Q: What does GGA-PBEsol give for the (110) facet of tetragonal MnNiN2 (I-42d) (d_slab = 7.5 Å)?
A: The surface energy per unit area is 1.48 J/m².

Q: What does HISS give for the (11-20) facet of trigonal TiNiAl2 (P3m1) (d_slab = 9.8 Å) (remark: doubtful: it includes the strain energy of another functional's geometry)?
A: The surface energy per unit area is 1.55 J/m².

Task: estimate the GGA-PBEsol result for the (11-20) facet of rhombohedral Mo2GaC (R3m) (d_slab = 7.5 Å).
Answer: surface energy per unit area 2.52 J/m²

Task: estimate the r2SCAN+rVV10 result for the (10-11) facet of hexagonal VNi6Ge6 (P6/mmm) (d_slab = 3.8 Å) (remark: doubtful: it includes the strain energy of another functional's geometry).
Answer: surface energy per unit area 1.56 J/m²

Q: What does HSE give for the (101) facet of tetragonal Cs2SeF4Cl2 (I4/m) (d_slab = 11.6 Å) (remark: doubtful: it includes the strain energy of another functional's geometry)?
A: The surface energy per unit area is 0.08 J/m².

Q: What does GGA-PBEsol give for the (001) facet of cubic NbSeI (F-43m) (d_slab = 10.7 Å) (remark: doubtful: the reference from which the result counts may be unsound)?
A: The surface energy per unit area is 0.22 J/m².

Task: estimate the r2SCAN+rVV10 result for the (100) facet of monoclinic BaSnNb2O8 (C2/m) (d_slab = 4.5 Å).
Answer: surface energy per unit area 1.63 J/m²

Task: estimate the r²SCAN result for the (100) facet of tetragonal Cd2HgSSe2 (I-4m2) (d_slab = 8.5 Å).
Answer: surface energy per unit area 0.31 J/m²